Sc2GaSn3(001) surface [I4_1/amd, tetragonal], 15.1 Å film
functional: r2SCAN
density of states within about 0.2 eV of the Fermi level: 0.495 states/eV per atom

MgLa2VO6 [R-3], (11-20) surface, 11.1 Å film
functional: PBEsol
density of states within about 0.2 eV of the Fermi level: 0.368 states/eV per atom
spin polarisation near the Fermi level: 100 %

HoNi2Ge2 [I4/mmm], (100) surface, 4.0 Å film
functional: PBEsol
remark: not the ground state
density of states within about 0.2 eV of the Fermi level: 2.279 states/eV per atom
spin polarisation near the Fermi level: -66.69 %
largest spin moment on one atom: 3.466 μB

Ca3Mg4(10-10) surface [P6_3/m, hexagonal], 8.1 Å film
functional: TM
density of states within about 0.2 eV of the Fermi level: 0.884 states/eV per atom

IrGa2(10-10) surface [P-62m, hexagonal], 12.3 Å film
functional: LDA
density of states within about 0.2 eV of the Fermi level: 0.442 states/eV per atom

Mg3Sc3Pd2Au(10-10) surface [P-62m, hexagonal], 6.2 Å film
functional: HSE06
density of states within about 0.2 eV of the Fermi level: 0.676 states/eV per atom

Sc3TeSe(010) surface [P2_1/m, monoclinic], 3.9 Å film
functional: LDA
density of states within about 0.2 eV of the Fermi level: 1.226 states/eV per atom

Sc4TiO4Se4(100) surface [C2/m, monoclinic], 13.1 Å film
functional: AM05
density of states within about 0.2 eV of the Fermi level: 0.171 states/eV per atom